Computed values

[DFT-PBEsol] Sc2AuAl3 (R-3m), In substituting for Au, 1 in 8: DOS within ~0.4 eV of EF = 0.704 states/eV per atom
[optB88-vdW] ZrTi2N4 (Cmcm), titanium-site antimony (SbTi), 12.5% Sb doping: DOS within ~0.4 eV of EF = 0.081 states/eV per atom
[OFR2] Hf3TiSe6Te2 (P2/m), tellurium-site sulfur (STe), 1 out of 4 (remark: doubtful: the cells may differ in a second way, such as a distortion that only some of them made, so their differences needn't come from the stated change): DOS within ~0.4 eV of EF = 0.233 states/eV per atom
[optB88-vdW] YCu4Al2 (I4/mmm), copper-site nickel (NiCu), 1 out of 16: DOS within ~0.4 eV of EF = 0.388 states/eV per atom
[DFT-HSE06] Ir2Rh2Zn2AlIn (P-42m) (remark: doubtful): DOS within ~0.4 eV of EF = 0.239 states/eV per atom
[OFR2] Ti2ZrMoC4 (R3m), Lu substituting for Zr, 1 in 4: DOS within ~0.4 eV of EF = 0.265 states/eV per atom
[DFT-r2SCAN] MgHfZnCd (Pmmm): DOS within ~0.4 eV of EF = 0.380 states/eV per atom, excess enthalpy over a mechanical mixture of P4/mmm MgHfZn2 and P4/mmm MgHfCd2 = 28.48 meV per atom
[DFT-HSE06] Pt5SnP (P4/mmm), neutral vacancy on the platinum sublattice (VPt) (11-fold site), calculated in a cell of 28 atoms: DOS within ~0.4 eV of EF = 0.281 states/eV per atom
[DFT-HSE06] CsCl-type PdAl, bismuth on the aluminum site, 1 in 16: DOS within ~0.4 eV of EF = 0.275 states/eV per atom
[HSEsol] Nb3Mo3SnGe (R3), neutral N interstitial, 32-atom cell: DOS within ~0.4 eV of EF = 0.335 states/eV per atom
[PBEsol+SOC] Ru4Pt2CoNiAl8 (I4/mmm): DOS within ~0.4 eV of EF = 0.388 states/eV per atom, maximum local spin moment = 0.560 Bohr magnetons, maximum magnitude of the site-projected orbital moment = 0.029 Bohr magnetons, excess enthalpy over a mechanical mixture of P4/mmm Ru2PtCoAl4 and P4/mmm Ru2PtNiAl4 = -1.577 meV per atom
[BEEF-vdW] Rh4ZnGe2 (P4/mmm), zinc-site indium (InZn), 1 out of 4: DOS within ~0.4 eV of EF = 0.338 states/eV per atom
[DFT-HSE06] Ta3TiVC5 (I4mm), neutral vacancy on the carbon sublattice (v_C) (next to 5 Ta and 1 Ti), calculated in a cell of 50 atoms: DOS within ~0.4 eV of EF = 0.296 states/eV per atom
[mBEEF] CdSe (Fm-3m), Bi substituting for Cd, 1 in 16: DOS within ~0.4 eV of EF = 0.093 states/eV per atom
[MS0] La2Pt2GaGe5 (Amm2): DOS within ~0.4 eV of EF = 0.310 states/eV per atom
[DFT-r2SCAN] Pd2AgTe4 (Fd-3m): DOS within ~0.4 eV of EF = 0.557 states/eV per atom
[DFT-PBEsol] YAu2Al4Si (P4/nmm): DOS within ~0.4 eV of EF = 0.232 states/eV per atom
[rSCAN] Ni3Sn-type Ti3In, indium-site arsenic (AsIn), 16.7% As doping: DOS within ~0.4 eV of EF = 1.060 states/eV per atom
[DFT (LDA)] Ni4AuGa3 (P4/mmm): DOS within ~0.4 eV of EF = 0.493 states/eV per atom
[DFT (LDA)] TiAl2 (I4_1/amd): DOS within ~0.4 eV of EF = 0.462 states/eV per atom
[DFT-PBEsol] Pt3Cu5 (Cmmm), copper-site zinc (ZnCu) (site 1 of 3), 1 out of 20: DOS within ~0.4 eV of EF = 0.680 states/eV per atom
[DFT-HSE06] Mg14YSc (P4/mmm): DOS within ~0.4 eV of EF = 0.427 states/eV per atom
[vdW-DF-cx] YPt2Ge (Pnma), germanium-site silicon (SiGe), 1 out of 8: DOS within ~0.4 eV of EF = 0.362 states/eV per atom
[DFT-HSE06] dizirconium silicide (I4/mcm), zirconium-site tungsten (WZr), 1 out of 16: DOS within ~0.4 eV of EF = 0.354 states/eV per atom
[DFT-r2SCAN] copper(III) oxide (Cmmm), copper-site nickel (NiCu) (site 2 of 3), 1 out of 12: DOS within ~0.4 eV of EF = 0.403 states/eV per atom, spin polarization near the Fermi level = -5.78 %, M_tot per cell = 7.899 Bohr magnetons, maximum local spin moment = 0.691 Bohr magnetons
[optB88-vdW] Pt9CuZn2 (P4/mmm), zinc-site gold (AuZn), 25% Au doping: DOS within ~0.4 eV of EF = 0.838 states/eV per atom
[r²SCAN+SOC] Sr2CuO3 (Immm), Sc substituting for Cu, 1 in 5 (remark: doubtful: the average over energy may be far from the value at the Fermi level itself, and can even change the other way): DOS within ~0.4 eV of EF = 0.186 states/eV per atom
[r²SCAN+SOC] NiAl2 (I4/mmm), aluminum-site indium (InAl) (10-fold site), 1 out of 20: DOS within ~0.4 eV of EF = 0.369 states/eV per atom
[r²SCAN+rVV10] Sr2TaNbO6 (P4/mmm): DOS within ~0.4 eV of EF = 0.225 states/eV per atom
[DFT-HSE06] Sc3RuGa3Ge2 (P31m), Ti substituting for Sc, 1 in 9: DOS within ~0.4 eV of EF = 0.204 states/eV per atom
[DFT (LDA)] TaW2S6 (Cm), P substituting for S (site 1 of 6), 1 in 30 (remark: doubtful: the average over energy may be far from the value at the Fermi level itself, and can even change the other way): DOS within ~0.4 eV of EF = 0.345 states/eV per atom
[DFT-HSE06] Hf5Te4 (I4/m), hafnium-site tungsten (WHf) (13-fold site), 1 out of 15: DOS within ~0.4 eV of EF = 0.408 states/eV per atom